Simulation summary

Compound  Method  Remark  Binding energy (at its deepest site, against the free atom, positive if bound) [eV]  Energy relative to the free atom (at the transition state for passing through) [eV]  Energy relative to an adatom on the pristine sheet (at its deepest site) [eV]  Energy relative to an adatom on the pristine sheet (at the transition state for passing through) [eV]
one Cr atom on free-standing graphene with a 21.8° tilt boundary of pentagons and heptagons  rev-vdW-DF2 on r2SCAN+rVV10 geometries  the same calculation in r2SCAN+rVV10 missed its lab check  0.78  3.63  -0.37  4.04